Simulation summary

1. BaCoOsO6 (#149): r²SCAN+U mean atomic spin moment of osmium including its induced spin density 1 Bohr magnetons